DFT results

h-BN in P63/mmc, N on B's site next to interstitial H, at the measured lattice, charge 0, spin 1/2, about Cs symmetry, nucleus: B with 3 N at 1.44 to 1.45 Å, 3.06 Å from the atom with the most spin, mean of 2 alike
functional: DD-PBE0 on HSE06 geometries
isotropic component of the boron-11 hyperfine interaction: -0.09 MHz
b(¹¹B) (A∥ = a + 2b): 0.73 MHz
C<sub>Q</sub>(¹¹B): 3.74 MHz
Voronoi spin population of the atom: 0.000 electrons